Calculated properties

interfacial Si dangling bond (O₂Si back-bonds) at the Si(111)/SiO2 interface, 1.4 Å into the amorphous SiO2 from interface 1, total charge 0, reaction: Si-H → H in one of that atom's back bonds
functional: RPBE
remark: one path at one site in one model; the same calculation in HSE06 missed its lab check
Ea,fwd: 2.46 eV
activation energy of the reverse reaction: 0.59 eV
reaction energy (negative = exothermic): 1.86 eV